Computed values

Within LDA, the (001) surface plane of orthorhombic CuSn2 [Pnma] (5.9 Å film) is found to have a work function of 4.59 eV.
A (001)-cut slab of AgFeO2 (about 10 Å thick (on the ordered crystal's own axes)) was studied in GGA-PBEsol, where its work function equals 4.37 eV.
The (010) surface plane of orthorhombic AlCu3Ti2 [Cmmm] (6.3 Å film) was studied in GGA-PBEsol, where its work function equals 4.03 eV.
Within WC, a Hg-on-In substitution (Hg_In) in a sheet of InO3Sb (1 in 6) is found to have a work function of 5.30 eV.
In the lab, B6Tb (Pm-3m) shows a work function of 3.26 eV (one of two conflicting values). Within optPBE-vdW, the (111) surface plane of cubic B6Tb [Pm-3m] (9.4 Å film) is found to have a work function of 4.79 eV.
The (100) surface plane of monoclinic AlAu8 [C2/m] (13.2 Å film) was studied in HSE, where its work function equals 4.83 eV.
Within vdW-DF2, the (10-10) surface plane of trigonal GaRh3Sc2 [P-3m1] (11.4 Å film) is found to have a work function of 3.71 eV.
Within GGA-PBEsol, the (100) surface plane of tetragonal Ag4Zn3 [I4/mmm] (4.6 Å film) is found to have a work function of 4.18 eV.
The (010) surface of Ir5RhAl6 [Cmmm] (19.0 Å film) was studied in r²SCAN, where its work function equals 5.09 eV.
The (110) surface plane of monoclinic C5Nb2Ta4 [C2/m] (13.5 Å film) was studied in HSE, where its work function equals 3.52 eV.
Within TASK, the (100) surface plane of tetragonal HfNiRhZn [I-4m2] (10.1 Å film) is found to have a work function of 3.96 eV.
The (100) surface plane of tetragonal BaSb2Zn2 [P4/nmm] (12.6 Å film) was studied in LDA, where its work function equals 3.93 eV.
The (010) surface plane of orthorhombic PdPtSi [Amm2] (9.3 Å film) was studied in r²SCAN (remark: doubtful: the cells may differ in a second way, such as a distortion that only some of them made, so their differences needn't come from the stated change), where its work function equals 4.79 eV.
The (110) surface of MgGa5 [C2/m] (3.7 Å film) was studied in BEEF-vdW, where its work function equals 4.50 eV.
Within HSE, the (100) surface plane of monoclinic GaPt2Zr2 [C2/c] (17.7 Å film) is found to have a work function of 3.86 eV.
Within HSE, the (100) surface plane of tetragonal AlNNiSc [P4/nmm] (9.9 Å film) is found to have a work function of 3.55 eV.
Within LDA, the (100) surface plane of tetragonal OV [P4/nmm] (4.2 Å film) is found to have a work function of 3.88 eV.
The (010) surface plane of orthorhombic Ge2LaNi [Pnma] (10.5 Å film) was studied in GGA-PBEsol, where its work function equals 3.81 eV.
Within BEEF-vdW, a (110)-cut slab of Al3NbRh2 (about 8 Å thick (on the ordered crystal's own axes)) is found to have a work function of 4.69 eV.
The (001) surface of BaSi2 [P4332] (15.0 Å film) was studied in TASK (remark: doubtful), where its work function equals 2.68 eV.
The (10-10) surface of Sc3Pd2In3 [P-62m] (12.8 Å film) was studied in GGA-PBEsol, where its work function equals 3.67 eV.
Within GGA-PBEsol, the (110) surface plane of tetragonal InIrY2 [P4/mmm] (9.7 Å film) is found to have a work function of 3.47 eV.
The (110) surface of BaPt3As [Cmcm] (10.9 Å film) was studied in HSE12s, where its work function equals 3.41 eV.
The (010) surface plane of orthorhombic MgMnZn6 [Amm2] (8.3 Å film) was studied in BEEF-vdW, where its work function equals 4.06 eV.
The (010) surface plane of orthorhombic Au2GaSn2 [Cmc21] (19.4 Å film) was studied in GGA-PBEsol, where its work function equals 4.25 eV.
The (001) surface plane of orthorhombic Ca6SnZn5 [Immm] (7.7 Å film) was studied in r2SCAN+D3(BJ), where its work function equals 3.18 eV.
Within r2SCAN+D3(BJ)-ATM, the (100) surface plane of tetragonal AlGaPd [I4mm] (10.0 Å film) is found to have a work function of 4.49 eV.
Within r²SCAN, the (001) surface plane of monoclinic CoNiSi2 [P21] (8.8 Å film) is found to have a work function of 4.76 eV.
Within r²SCAN, the (110) surface of CuSnSb [F-43m] (9.1 Å film) is found to have a work function of 4.55 eV.
Within LDA, the (11-20) surface plane of rhombohedral CMoTi [R3m] (9.1 Å film) is found to have a work function of 3.65 eV.
The (110) surface of SrLaCoH6 [F-43m] (7.7 Å film) was studied in LDA, where its work function equals 2.99 eV.
Within GGA-PBEsol, the (110) surface plane of tetragonal Al4Pt2RhRu [P4mm] (6.5 Å film) is found to have a work function of 4.85 eV.